[r2SCAN meta-GGA] BaMgPtGe₂ (barium magnesium platinum germanide) in I4̄m2: mean Bader basin volume (Ba) = 25.3 Å³, mean Bader basin volume (Mg) = 6.4 Å³, mean Bader basin volume (Pt) = 27.8 Å³, mean Bader basin volume (Ge) = 25.7 Å³
[r2SCAN meta-GGA] Nb-Mn-Ni compound NbMnNi₆ in P4/mmm: resistivity times mean free path along worst axis = 26.3 ×10⁻¹⁶ Ω m², spin polarisation of current = 26 %